Computed values

monoclinic HfO2 (P21/c), Y on Hf's site next to interstitial Cu, in its lowest form at each charge by DD-r2SCAN (remark: the supercell may bias an open shell's anisotropy; not checked against measurements) -> strain derivative of the defect formation energy, dE_f/dε, for biaxial tension in the (001) plane, q = +1, EF at the VBM -250 meV/%, slope of defect formation energy vs. tensile strain, uniaxial stress along [100], charge +1, Fermi level at the valence band edge -113 meV/%
amorphous In-Zn-O with In:Zn = 1:3, Zn atom (bonded to 5 O; to 4 O without the defect; 3.83 Å from the defect) at an O vacancy with one H 3.7 Å away (charge -1; as H on metal; the missing O was bonded to 4 Zn; the metals nearest to the vacant site are Zn at 1.3 Å, Zn at 1.7 Å, Zn at 1.7 Å, Zn at 2.8 Å and In at 3.3 Å) by HSE06 on r2SCAN geometries (remark: such values missed their lab check; a learned potential made the glass; it may ionize in a larger cell; metals trap two of the electrons, and in HSE06 such forms are almost never as stable as charge +1; includes a lasting rearrangement of the glass) -> ⁶⁷Zn NQCC (C_Q) -11.1 MHz
H solute atom at a CSL interface of Cu(111) and W(110), 1 solute per 1.11 nm², 10:8 surface unit cell match, twist angle 5.3°, W strain -0.3% and -2.3% by r2SCAN (remark: this method missed its lab check; an idealized interface, with no sites tried inside the W; the conductor would break within itself first) -> Rice-Wang embrittlement energy per solute atom, signed negative for embrittlers and positive for cohesion enhancers, solute ending up on the W fracture surface -0.91 eV, ΔW_sep per unit area, solute staying with the W slab on separation -0.13 J/m2
amorphous Ga-Zn oxide (Ga:Zn = 5:1), O atom (bonded to 2 Ga and 1 Zn; 2.70 Å from the defect) at an O vacancy with one H 2.9 Å away (charge -1; as H on metal; the missing O was bonded to 3 Ga; the metals nearest to the vacant site are Ga at 1.5 Å, Ga at 1.6 Å, Ga at 2.1 Å, Ga at 3.1 Å and Ga at 3.5 Å) by LAK on r2SCAN geometries (remark: such values missed their lab check; a learned potential made the glass; metals trap two of the electrons) -> electric quadrupole coupling constant C_Q of the O-17 nucleus 5.16 MHz